Calculated properties

When Sr2Ag2SeSF2 (space group P4mm) is calculated with DFT-r2SCAN, the electron–LO-phonon coupling constant αe is 2.02, the electron polaron binding energy is 55 meV, the electron-polaron mass m_pol is 0.50 m₀, the Fröhlich α (holes) is 4.21, the hole-polaron binding energy Eb is 123 meV and the ⟨ħω_LO⟩ is 26 meV. We ran r²SCAN + SOC on negative charge carriers (e⁻) in ErBi2O4I (space group P4/mmm) and found that its Seebeck coefficient (1e+18 cm⁻³ doping, 300 K) is -329 μV/K, its Seebeck coefficient (1e+19 cm⁻³ doping, 300 K) is -148 μV/K and its Seebeck coefficient (1e+20 cm⁻³ doping, 300 K) is -41 μV/K. When Y3Au2 (space group P4/mbm) is calculated with PBEsol + SOC, the temperature coefficient of resistivity at room temperature is 0.34 % per K, the volume resistivity at 77 K is 49 micro-ohm cm, the resistivity of a 8 nm nanowire along the most favorable of the three axes at room temperature is 150 micro-ohm cm, the current-weighted carrier mean free path ℓ (300 K) is 1.5 nm, the Drude scattering time τ at room temperature is 8.3 fs and the electron thermal conductivity ke at room temperature (WF law) is 3.2 W/m-K. When Zn(N3)2 (space group C2) is calculated with DFT-r2SCAN, the energy above the ground-state hull is 415 meV atom⁻¹, the cohesive energy (E_coh) is 3.92 eV per atom and the density is 2.52 g cm⁻³. When electrons in CaCuScSeS2 (space group Cmcm) is calculated with HSE06 + SOC, the Seebeck coefficient (1e+18 cm⁻³ doping, 300 K) is -486 μV/K, the Seebeck coefficient (1e+19 cm⁻³ doping, 300 K) is -291 μV/K, the Seebeck coefficient (1e+20 cm⁻³ doping, 300 K) is -120 μV/K and the Seebeck coefficient (1e+21 cm⁻³ doping, 300 K) is -36 μV/K. We ran r²SCAN + SOC on CuZnGaSe3 (space group Cm) (remark: The undoped crystal's own electrons and holes change the coefficient by 10 μV/K or more up to 10¹⁸ per cm³ at 600 K and up to 10¹⁹ at 900 K, and the second set's often at heavier doping and lower temperature too. Those values, of which some even have their sign reversed, hang on the gap, and on giving electrons and holes the same relaxation time. r2SCAN usually makes a gap too narrow. HSE06 gives these bands a gap of 1.17 eV) and found that its Seebeck coefficient S (undoped, DOS scattering, 300 K) is -668 μV/K, its Seebeck coefficient S (undoped, DOS scattering, 600 K) is -317 μV/K and its Seebeck coefficient S (undoped, DOS scattering, 900 K) is -207 μV/K. When holes in Mg3CrN4 (space group Pmn2_1) is calculated with r²SCAN + SOC, the Seebeck coefficient (1e+18 cm⁻³ doping, 300 K) is 656 μV/K, the Seebeck coefficient (1e+19 cm⁻³ doping, 300 K) is 459 μV/K, the Seebeck coefficient (1e+20 cm⁻³ doping, 300 K) is 269 μV/K and the Seebeck coefficient (1e+21 cm⁻³ doping, 300 K) is 116 μV/K. When SrAg2GeS4 (space group I222) is calculated with DFT-r2SCAN, the max. EO coefficient rij is 3.56 pm/V, the maximum n³r is 52.2 pm/V and the maximum electro-optic figure of merit n³r/ε (ε along the field) is 3.61 pm/V.